YbHgSn (11-20) surface in No. 186, terminated by YbHgSn over YbHgSn by r²SCAN -> mean in-plane tensile surface stress 1.4 N/m
AsS2 in P-1, (010) surface, ending in S over S and As by r²SCAN+rVV10 -> mean in-plane tensile surface stress 0.0 N/m
FeSiB (010) surface in No. 12, terminated by FeSiB over FeSiB by r²SCAN -> mean in-plane tensile surface stress -0.5 N/m
InCr₂Se₄ (111) surface in No. 227, terminated by half a plane of Cr over In by r²SCAN -> mean in-plane tensile surface stress 0.8 N/m
ThAs in Fm-3m, (110) surface, ending in ThAs over ThAs by r²SCAN+rVV10 -> mean in-plane tensile surface stress 1.3 N/m
Ti₂Ni₂Ir₂ZnAl (001) surface in No. 115, terminated by half a plane of TiZn over NiIr by r²SCAN -> mean in-plane tensile surface stress 0.6 N/m
ScFe₆Ge₄ (0001) surface in No. 166, terminated by half a plane of ScGe₂ over 3 Fe by r²SCAN -> mean in-plane tensile surface stress 1.5 N/m
LaPt (010) surface in No. 63, terminated by La over Pt by r²SCAN -> mean in-plane tensile surface stress 1.8 N/m
YPd₂Sb (100) surface in No. 225, terminated by half a plane of Pd over YSb by r²SCAN -> mean in-plane tensile surface stress 0.7 N/m
ScO in Pmmn, (001) surface, ending in O over Sc by r²SCAN -> mean in-plane tensile surface stress -1.3 N/m
Sc₆PS₅ (010) surface in No. 12, terminated by Sc₂S₂ over Sc₂PS by r²SCAN -> mean in-plane tensile surface stress 1.3 N/m
awaruite (FeNi₃), (111) surface plane, terminated by FeNi₃ over FeNi₃ by r²SCAN -> mean in-plane tensile surface stress 2.2 N/m
Hg(OH)F in P212121, (001) surface, ending in OHF over Hg by r²SCAN -> mean in-plane tensile surface stress 0.8 N/m
Sr2Zn4Ga3Sn in P-4m2, (112) surface, ending in Ga over Zn by r²SCAN -> mean in-plane tensile surface stress 0.6 N/m
Fe5Si2B in I4/mcm, (110) surface, ending in half a plane of Fe2Si2 over 2 Fe by r²SCAN -> mean in-plane tensile surface stress 3.2 N/m
BaZrN₂ (101) surface in No. 129, terminated by Ba over N by r²SCAN -> mean in-plane tensile surface stress 1.9 N/m
Ag₂BiS₃ (212) surface in No. 2, terminated by Ag₂BiS₃ over Ag₂BiS₃ by r²SCAN -> mean in-plane tensile surface stress 0.4 N/m
Pt₂ZnAl (001) surface in No. 123, terminated by half a plane of Zn over Pt by r²SCAN -> mean in-plane tensile surface stress 0.0 N/m
D019 MoCo₃ (10-11) surface, terminated by 2 Co over MoCo by r²SCAN -> mean in-plane tensile surface stress 2.3 N/m
ErPdP (100) surface in No. 62, terminated by Er over Pd by r²SCAN -> mean in-plane tensile surface stress 0.1 N/m
half-Heusler TiPtSn in F-43m, (100) surface, ending in half a plane of Pt over TiSn by r²SCAN -> mean in-plane tensile surface stress 1.7 N/m
Eu₂AuGe₃ (001) surface in No. 69, terminated by half a plane of Eu over 2 Ge by r²SCAN -> mean in-plane tensile surface stress 0.8 N/m
BaCuN (001) surface in No. 15, terminated by half a plane of Ba over Ba and N by r²SCAN -> mean in-plane tensile surface stress 0.4 N/m
LaScSi (103) surface in No. 139, terminated by half a plane of Sc over Si by r²SCAN -> mean in-plane tensile surface stress 0.8 N/m
TlPbI3 in Cmcm, (010) surface, ending in half a plane of Tl over 2 I by r²SCAN+rVV10 -> mean in-plane tensile surface stress -0.2 N/m
Zr₅Mo (001) surface in No. 12, terminated by half a plane of Zr over Zr and Zr by r²SCAN -> mean in-plane tensile surface stress 1.1 N/m
BaY₂S₃ (10-10) surface in No. 164, terminated by S (out of YS) over Y (out of YS) and BaS by r²SCAN -> mean in-plane tensile surface stress 0.6 N/m
CaFe₂P₂ (001) surface in No. 139, terminated by half a plane of Ca over P by r²SCAN -> mean in-plane tensile surface stress 0.3 N/m
Tb₂CoGa₈ (113) surface in No. 123, terminated by 2 Ga over TbGa by r²SCAN -> mean in-plane tensile surface stress 1.4 N/m
Cu3Au-type HfIr₃ (100) surface, terminated by half a plane of Ir over HfIr by r²SCAN -> mean in-plane tensile surface stress 1.7 N/m
LuCr4Al8 in I4/mmm, (110) surface, ending in half a plane of Cr over 2 Al by r²SCAN -> mean in-plane tensile surface stress 1.4 N/m
La₂Mg₄IrPd (010) surface in No. 38, terminated by La₂Mg₄IrPd over La₂Mg₄IrPd by r²SCAN -> mean in-plane tensile surface stress 0.7 N/m